[r2SCAN+rVV10] K adatom on a free-standing 1H-WS2 monolayer with two neighbouring V_S2 column vacancies, top and bottom S missing in each, at the relaxed adatom position: shortest potassium–sulfur distance = 3.41 Å